| Compound | Symmetry | Functional | Result |
|---|---|---|---|
| Bi3TiTaO9 | #4 | DFT (r2SCAN) | mean Bader charge (Bi) 2.00 e; mean Bader charge (Ti) 2.33 e; mean Bader charge (Ta) 2.98 e; mean Bader charge (O) -1.26 e |
| Na3Sc2InS6 | #12 | DFT (r2SCAN) | mean Bader charge (Na) 0.86 e; mean Bader charge (Sc) 1.90 e; mean Bader charge (In) 1.47 e; mean Bader charge (S) -1.31 e |
| Cu2PdSnS4 | #121 | DFT (r2SCAN) | mean Bader charge (Cu) 0.59 e; mean Bader charge (Pd) 0.28 e; mean Bader charge (Sn) 1.46 e; mean Bader charge (S) -0.73 e |
| Cs2AgNiCl6 | #139 | r2SCAN+U+rVV10 | mean Bader charge (Cs) 0.87 e; mean Bader charge (Ag) 0.83 e; mean Bader charge (Ni) 1.17 e; mean Bader charge (Cl) -0.62 e |
| La2AlSi2 | P4/mbm | DFT (r2SCAN) | mean Bader charge (La) 1.26 e; mean Bader charge (Al) 0.26 e; mean Bader charge (Si) -1.39 e |
| Nb4WMo3 | #123 | DFT (r2SCAN) | mean Bader charge (Nb) 0.60 e; mean Bader charge (W) -0.73 e; mean Bader charge (Mo) -0.56 e |
| CuIn3 | #62 | DFT (r2SCAN) | mean Bader charge (Cu) -0.41 e; mean Bader charge (In) 0.14 e |
| Ba3In8Al3 | #12 | DFT (r2SCAN) | mean Bader charge (Ba) 1.17 e; mean Bader charge (In) -0.47 e; mean Bader charge (Al) 0.08 e |
| V5Al8 | #42 | DFT (r2SCAN) | mean Bader charge (V) 0.20 e; mean Bader charge (Al) -0.13 e |
| Cs3PuF7 | Cm | r2SCAN+U | mean Bader charge (Cs) 0.92 e; mean Bader charge (Pu) 2.76 e; mean Bader charge (F) -0.79 e |
| CaAg8In4 | I4/mmm | DFT (r2SCAN) | mean Bader charge (Ca) 1.45 e; mean Bader charge (Ag) -0.27 e; mean Bader charge (In) 0.18 e |
| TaCo9Al2 | #123 | DFT (r2SCAN) | mean Bader charge (Ta) 1.18 e; mean Bader charge (Co) -0.55 e; mean Bader charge (Al) 1.90 e |
| Sc2FeGe2 | #12 | DFT (r2SCAN) | mean Bader charge (Sc) 1.51 e; mean Bader charge (Fe) -0.33 e; mean Bader charge (Ge) -1.35 e |
| La2Au4GaGe3 | P-4m2 | DFT (r2SCAN) | mean Bader charge (La) 1.64 e; mean Bader charge (Au) -0.95 e; mean Bader charge (Ga) 0.35 e; mean Bader charge (Ge) 0.05 e |
| Er3CuSiS7 | P63 | DFT (r2SCAN) | mean Bader charge (Er) 1.99 e; mean Bader charge (Cu) 0.37 e; mean Bader charge (Si) 2.71 e; mean Bader charge (S) -1.29 e |
| CoGa5 | #140 | DFT (r2SCAN) | mean Bader charge (Co) -0.52 e; mean Bader charge (Ga) 0.10 e |
| HfZr2Fe2Pd2As4 | #6 | DFT (r2SCAN) | mean Bader charge (Hf) 1.70 e; mean Bader charge (Zr) 1.60 e; mean Bader charge (Fe) 0.12 e; mean Bader charge (Pd) -0.51 e; mean Bader charge (As) -1.03 e |
| Zr3Pd3Zn2Al | #38 | DFT (r2SCAN) | mean Bader charge (Zr) 1.63 e; mean Bader charge (Pd) -1.87 e; mean Bader charge (Zn) -0.24 e; mean Bader charge (Al) 1.19 e |
| CuMo2SbO8 | #15 | DFT (r2SCAN) | mean Bader charge (Cu) 1.09 e; mean Bader charge (Mo) 2.76 e; mean Bader charge (Sb) 2.03 e; mean Bader charge (O) -1.08 e |
| K2AtCl | R-3m | r2SCAN+rVV10 | mean Bader charge (K) 0.83 e; mean Bader charge (At) -0.79 e; mean Bader charge (Cl) -0.87 e |
| SrPdAl4 | #51 | DFT (r2SCAN) | mean Bader charge (Sr) 1.29 e; mean Bader charge (Pd) -3.88 e; mean Bader charge (Al) 0.65 e |
| Pd6PtAg | Fm-3m | DFT (r2SCAN) | mean Bader charge (Pd) 0.01 e; mean Bader charge (Pt) -0.25 e; mean Bader charge (Ag) 0.18 e |
| Bi2O3(SeO4) | #1 | DFT (r2SCAN) | mean Bader charge (Bi) 2.20 e; mean Bader charge (Se) 2.94 e; mean Bader charge (O) -1.05 e |
| C17H17ClN2O3 | #2 | r2SCAN+rVV10 | mean Bader charge (C) 0.28 e; mean Bader charge (H) 0.10 e; mean Bader charge (O) -1.19 e; mean Bader charge (N) -1.34 e; mean Bader charge (Cl) -0.26 e |